HSE06 gives the near-interfacial P_Ge defect with H incorporated in GeO2-on-Ge(001) (distance from interface 1 into the Ge: 3.6 Å) (remark: one site in one model; not checked against measurements) a H binding energy at fixed charge state q = +1 (free-atom reference, positive = bound) of 1.09 eV, a H binding energy at fixed charge state q = 0 (free-atom reference, positive = bound) of 1.93 eV, a binding energy Eb with respect to a free H atom (EF at the Ge VBM, Eb > 0 if bound) of 1.32 eV, a binding energy relative to an isolated H atom with the Fermi level at Ge midgap (positive = bound) of 1.66 eV and a binding energy relative to an isolated H atom with the Fermi level at the Ge conduction band minimum (positive = bound) of 1.74 eV.